r²SCAN gives antifluorite K$_2$Po a heat of formation of -1.10 eV atom⁻¹.
PET-MAD-S 1.6 (machine-learned potential) gives Sc$_3$Pd$_2$In$_3$ in P$\bar{6}$2m, no. 189 a heat of formation of -0.79 eV atom⁻¹.
optB88-vdW predicts that Sr$_4$CaAl$_9$ in R$\bar{3}$m, no. 166 (remark: doubtful: it includes the strain energy of another functional's geometry) has a heat of formation of -0.34 eV atom⁻¹.
GGA-PBEsol gives RuBiPb in Fdd2 a heat of formation of 0.25 eV atom⁻¹.
HSE predicts that Ti$_2$NbRu$_6$Al$_3$ in P$\bar{3}$m1, no. 164 (remark: doubtful: it includes the strain energy of another functional's geometry) has a heat of formation of -0.96 eV atom⁻¹.
mBEEF gives Ru2PtCuAl2 in Cmmm (remark: doubtful: it includes the strain energy of another functional's geometry) a heat of formation of -0.60 eV atom⁻¹.
r²SCAN gives LaPd$_4$In$_2$ in I4/mmm, no. 139 a heat of formation of -0.76 eV atom⁻¹.
GGA-PBEsol predicts that PdNiF$_2$ in R$\bar{3}$m, no. 166 has a heat of formation of -0.73 eV atom⁻¹.
SevenNet-l3i5 (machine-learned potential) predicts that Fe$_6$Ga$_2$Al in C2/m, no. 12 has a heat of formation of -0.21 eV atom⁻¹.
mBEEF gives ScPdAg in I4mm, no. 107 (remark: doubtful: it includes the strain energy of another functional's geometry) a heat of formation of -0.66 eV atom⁻¹.
rVV10 gives a freestanding sheet of Sn$_4$GeSSe$_9$ in Cm, no. 8 (1 ML) a heat of formation of -0.16 eV atom⁻¹.
r²SCAN predicts that BaAu$_3$Si in P4/nmm, no. 129 has a heat of formation of -0.62 eV atom⁻¹.
GGA-PBEsol predicts that PdTl$_2$F$_6$ in P$\bar{3}$m1, no. 164 has a heat of formation of -1.60 eV atom⁻¹.
MS2 gives MgZnAl in P-62m (remark: doubtful: it includes the strain energy of another functional's geometry) a heat of formation of -0.05 eV atom⁻¹.
PET-OMAD-S (machine-learned potential) predicts that CuZn$_2$Al in I4/mmm, no. 139 has a heat of formation of -0.06 eV atom⁻¹.
SCAN gives H4MnS2Cl2 in C2/m (remark: doubtful: it includes the strain energy of another functional's geometry) a heat of formation of -0.61 eV atom⁻¹.
HSE gives Fe$_2$AsPSe$_2$ in P2$_1$, no. 4 a heat of formation of -0.05 eV atom⁻¹.
GGA-PBEsol gives WRuGe2 in Fm-3m a heat of formation of 0.13 eV atom⁻¹.
BEEF-vdW predicts that Al$_4$P$_2$AsSb in P3m1, no. 156 (remark: doubtful: it includes the strain energy of another functional's geometry) has a heat of formation of -0.41 eV atom⁻¹.
vdW-DF2 gives Ni$_4$Zn in I4/m, no. 87 (remark: doubtful: it includes the strain energy of another functional's geometry) a heat of formation of 0.00 eV atom⁻¹.
DFT-LDA gives MgLiCuSiSTe3 in P1 a heat of formation of -0.55 eV atom⁻¹.
r²SCAN gives PtAu$_5$Ag$_4$ in P4/mmm, no. 123 a heat of formation of -0.06 eV atom⁻¹.
MACE-MPA-0 (machine-learned potential) gives FeCoPt in I4mm, no. 107 a heat of formation of -0.09 eV atom⁻¹.
HSE gives SrAu2Ag2 in I4/mmm (remark: doubtful: it includes the strain energy of another functional's geometry) a heat of formation of -0.34 eV atom⁻¹.